DFT results

When Ba2Mn3As2O2 (No. 119) (-3% [110] uniaxial strain, lateral dimensions fixed) is calculated with DFT-PBEsol, the mean distance to the nearest neighbour is 2.352 Å, the shortest distance from Ba to its first shell of neighbours is 2.710 Å and the longest distance from Ba to its first shell of neighbours is 2.718 Å.

We ran DFT-PBEsol on Pb3Se2Te (No. 164) ((0001) biaxial strain, ε∥ = +1.5%, ε⊥ = 0) and found that its mean distance to the nearest neighbour is 3.114 Å, its shortest distance from Se to its first shell of neighbours is 3.090 Å and its longest distance from Se to its first shell of neighbours is 3.096 Å.

We ran DFT-PBEsol on Y2ScInN4 (No. 10) ((010) biaxial strain, ε∥ = -1.5%, ε⊥ = 0) and found that its mean distance to the nearest neighbour is 2.305 Å, its shortest distance from In to its first shell of neighbours is 2.327 Å and its longest distance from In to its first shell of neighbours is 2.367 Å.

We ran DFT-PBEsol on YAs (No. 225) (in the LaAs lattice) and found that its mean distance to the nearest neighbour is 3.055 Å and its mean distance from the Y site to its 6 nearest neighbours is 3.055 Å.

We ran DFT-PBE on ZrTiO4 (Cmmm) (+0.75% shear strain between [100] and [001]) and found that its mean distance to the nearest neighbour is 2.004 Å, its shortest distance from O to its first shell of neighbours is 1.976 Å and its longest distance from O to its first shell of neighbours is 2.129 Å.

When SrTiO3 (No. 221) (in the SrFeO3 lattice) is calculated with DFT-PBEsol, the mean distance to the nearest neighbour is 2.055 Å and the mean distance from the Ti site to its 6 nearest neighbours is 1.898 Å.

We ran DFT-PBE on PtNiSi2 (No. 26) ((010) biaxial strain, ε∥ = +2.4%, ε⊥ = 0) and found that its mean distance to the nearest neighbour is 2.381 Å, its shortest distance from Ni to its first shell of neighbours is 2.361 Å and its longest distance from Ni to its first shell of neighbours is 2.918 Å.

When LaNbO4 (No. 115) (in the LuNbO4 lattice) is calculated with DFT-PBEsol (remark: doubtful), the mean distance to the nearest neighbour is 2.136 Å and the mean distance from the La site to its 4 nearest neighbours is 2.312 Å.

When hexagonal Mg2Ni ((11-20) biaxial strain, ε∥ = +2.4%, ε⊥ = 0) is calculated with DFT-PBE, the mean distance to the nearest neighbour is 2.677 Å, the shortest distance from Mg to its first shell of neighbours is 2.684 Å and the longest distance from Mg to its first shell of neighbours is 3.493 Å.

When Mo2S3 (No. 11) ((100) biaxial strain, ε∥ = +2.4%, ε⊥ = 0) is calculated with DFT-PBE, the mean distance to the nearest neighbour is 2.397 Å, the shortest distance from Mo to its first shell of neighbours is 2.335 Å and the longest distance from Mo to its first shell of neighbours is 2.850 Å.

When Si2CO6 (C2) (+2% uniaxial strain along [010], other dimensions held) is calculated with DFT-PBE, the mean distance to the nearest neighbour is 1.498 Å, the shortest distance from O to its first shell of neighbours is 1.397 Å and the longest distance from O to its first shell of neighbours is 1.627 Å.

When Mg4SeTe3 (No. 115) ((100) biaxial strain, ε∥ = +1.5%, ε⊥ = 0) is calculated with DFT-PBEsol, the mean distance to the nearest neighbour is 2.740 Å, the shortest distance from Se to its first shell of neighbours is 2.636 Å and the longest distance from Se to its first shell of neighbours is 2.646 Å.

When FeScO3 (No. 155) (in the FeAlO3 lattice) is calculated with DFT-PBEsol, the mean distance to the nearest neighbour is 1.906 Å and the mean distance from the Sc site to its 6 nearest neighbours is 2.049 Å.

When KBiO2 (No. 166) (in the RbBiO2 lattice) is calculated with DFT-PBEsol, the mean distance to the nearest neighbour is 2.551 Å and the mean distance from the K site to its 6 nearest neighbours is 2.854 Å.

When AlB3N4 (No. 12) ((001) biaxial strain, ε∥ = +1%, ε⊥ = 0) is calculated with rVV10, the mean distance to the nearest neighbour is 1.509 Å, the shortest distance from N to its first shell of neighbours is 1.452 Å and the longest distance from N to its first shell of neighbours is 1.579 Å.

When CrS2 (No. 227) ((001) biaxial strain, ε∥ = +3%, ε⊥ = 0) is calculated with DFT-PBEsol, the mean distance to the nearest neighbour is 2.328 Å, the shortest distance from S to its first shell of neighbours is 2.328 Å and the longest distance from S to its first shell of neighbours is 2.341 Å.

We ran DFT-PBEsol on Cs3Bi2 (C2/c) (+1% uniaxial strain along [100], other dimensions held) and found that its mean distance to the nearest neighbour is 3.507 Å, its shortest distance from Bi to its first shell of neighbours is 2.942 Å and its longest distance from Bi to its first shell of neighbours is 2.942 Å.

When Hg3SeTe2 (No. 156) (-3.6% [0001] uniaxial strain, lateral dimensions fixed) is calculated with DFT-PBEsol, the mean distance to the nearest neighbour is 2.709 Å, the shortest distance from Te to its first shell of neighbours is 2.762 Å and the longest distance from Te to its first shell of neighbours is 2.786 Å.

We ran DFT-PBE on IrRuCo2 (No. 123) (in the TaRuCo2 lattice) and found that its mean distance to the nearest neighbour is 2.635 Å and its mean distance from the Ir site to its 12 nearest neighbours is 2.638 Å.

We ran DFT-PBEsol on a freestanding sheet of BiSbSe3 (both in-plane lattice constants changed by +1.5%) and found that its mean distance to the nearest neighbour is 2.860 Å, its height between the outermost atoms is 6.808 Å, its shortest distance from Bi to its first shell of neighbours is 2.849 Å and its longest distance from Bi to its first shell of neighbours is 3.059 Å.

When Pb3SnS4 (No. 123) (biaxial ε∥ = +2.4%, (110) plane) is calculated with DFT-PBEsol (remark: doubtful: the k-mesh, or the interpolation on it, may be too coarse), the mean distance to the nearest neighbour is 2.916 Å, the shortest distance from Pb to its first shell of neighbours is 2.915 Å and the longest distance from Pb to its first shell of neighbours is 3.072 Å.

When BaAl4 (I4/mmm) (+4.5% biaxial strain in the (001) plane, other dimensions held) is calculated with DFT-r2SCAN, the mean distance to the nearest neighbour is 2.944 Å, the shortest distance from Ba to its first shell of neighbours is 3.643 Å and the longest distance from Ba to its first shell of neighbours is 3.699 Å.

When Y2GeSiO7 (Cm) (+2% biaxial strain in the (001) plane, other dimensions held) is calculated with DFT-PBEsol, the mean distance to the nearest neighbour is 1.800 Å, the shortest distance from O to its first shell of neighbours is 1.651 Å and the longest distance from O to its first shell of neighbours is 1.766 Å.

When H2CdO2 (No. 164) ((0001) biaxial strain, ε∥ = +1%, ε⊥ = 0) is calculated with r2SCAN+D3(BJ), the mean distance to the nearest neighbour is 1.239 Å, the shortest distance from H to its first shell of neighbours is 0.968 Å and the longest distance from H to its first shell of neighbours is 0.968 Å.